Calculated properties

DFT-PBEsol gives MoNi<sub>3</sub>Pd<sub>4</sub> [P-4m2, tetragonal] a V/N of 13.1 Å³ per atom.
DFT (r2SCAN) predicts that NiPtAuZn [P4/mmm] (2 + 2 superlattice) has a net magnetization of 0.16 Bohr magnetons per atom.